DFT results

Compound  Symmetry  Method  B_0 [GPa]
intermetallic Fe3PdPtNi2  P-1, No. 2  MACE-MPA-0 (machine-learned potential)  177
intermetallic Ta3W5  R32, No. 155  EAM (force field)  224